DFT results

compound, space group, system, method, remark, ⁶⁷Zn quadrupolar coupling constant CQ [MHz], net spin within the atom's Voronoi cell [electrons]
GaInO4Zn, "P2/m, #10", "substitutional Se impurity at the O site (Se_{O}), Ga and Zn ordered in rows, charge +1, spin 1/2, on the O site with 2 Ga and 2 Zn at a mean 2.03 Å, about Cs symmetry, nucleus: Zn with 4 O at 1.90 to 2.03 Å and 1 Se at 2.51 Å, 2.51 Å from the atom with the most spin", DD-PBE0 on HSE06 geometries, this charge is never the stable one, -10.1, 0.045
B4 OZn, -, "Zn vacancy (V_{Zn}), charge -1, spin 1/2, about Cs symmetry, nucleus: Zn with 4 O at 1.96 to 1.99 Å, 3.55 Å from the atom with the most spin, mean of 2 alike", PBEsol on HSE06 geometries, -, 2.99, 0.001